First-principles data

Compound, Space group, System, Theory, Result
YIn2GaO6, No. 146, [1-100] axis strained uniaxially by -1%, HSE06, calculated E_g (direct) 3.686 eV
PdNb2Te6, -, "2D sheet, isotropic in-plane strain of -1.5%", rev-vdW-DF2, electron work function 4.72 eV
delta-MoN, P63mc, +1% biaxial strain in the (0001) plane, PET-OMAD-S (machine-learned potential), E(ε) − E(0) 3.159 meV/atom; average of the two in-plane principal stresses (tension taken as positive) 5.109 GPa
Cd5SeTe4, No. 160, -, PET-OMAD-S (machine-learned potential), average volume per atom 33.0 Å³/atom
TaMoSe4, -, "2D sheet, uniaxially strained in-plane by +3%, normal to a shortest lattice vector, remaining dimensions unchanged", PET-MAD-S 1.6 (machine-learned potential), E(ε) − E(0) 8.254 meV/atom; uniaxial stress (tension positive) 2.612 N/m
SiSn, No. 44, -, GFN1-xTB (tight binding), average volume per atom 28.7 Å³/atom
Hg2PBr, No. 160, at the lattice parameters of Hg2PI, PBE+D3(BJ), DOS within ~0.2 eV of E_F 0.128 states/eV per atom
Sb4Se3Te3, -, "2D sheet, uniaxially strained by +2.25% along a shortest lattice vector", PBE, E(ε) − E(0) 2.795 meV/atom; uniaxial stress (tension positive) 1.303 N/m
MgZnO2, No. 166, -1.5% (0001) biaxial strain, MACE-MPA-0 (machine-learned potential), average volume per atom 9.7 Å³/atom
SnSi5, C2/m, -1.5% biaxial strain in the (100) plane, GFN1-xTB (tight binding), E(ε) − E(0) 4.966 meV/atom; average of the two in-plane principal stresses (tension taken as positive) -2.292 GPa
Ti2Al3C4, No. 194, +0.5% (11-20) biaxial strain, PBE, DOS within ~0.4 eV of E_F 0.165 states/eV per atom; E(ε) − E(0) 0.626 meV/atom; average of the two in-plane principal stresses (tension taken as positive) 1.905 GPa
TaMoS4, No. 164, -, PBE+D3(BJ), unit cell dimension a 3.227 angstrom; cell length c 24.02 angstrom; ρ 6.210 g/cm^3; average nearest-neighbor distance 2.433 angstrom